Calculated properties

Formula, Symmetry, Theory, W–neighbour distance averaged over the 16 closest atoms [Å]
NbWNi2Ge2, "Pmn21, no. 31", r²SCAN, 2.934